First-principles data

Compound; Space group; Theory; Remark; InSbTe3–InSbSe3 mixing energy (R3m endmembers as reference) [meV per atom]
monoclinic ordered InSbTe1.5Se1.5; No. 6; BEEF-vdW; doubtful: the reference from which the result counts may be unsound; 13.62